First-principles data

| Formula | Symmetry | Theory | Formation enthalpy [eV per atom] |
|---|---|---|---|
| C4Hf3Zr | Pm-3m, #221 | PBEsol | -1.0 |